{"compound": "Al3MnAs4", "space_group": "P-43m", "method": "DFT (r2SCAN)", "shear modulus [GPa]": 17, "Young's modulus [GPa]": 47}
{"compound": "IrY14Li2O14I7Br12", "space_group": "P-1", "method": "DFT (r2SCAN)", "shear modulus [GPa]": 21, "Young's modulus [GPa]": 50}